DFT results

ordered YGaAl0.5In0.5N3 in P1, triclinic by LAK (remark: doubtful: it includes the strain energy of another functional's geometry) -> formation energy referenced to the Cm phases of YGaAlN3 and YGaInN3 -8.000 meV/atom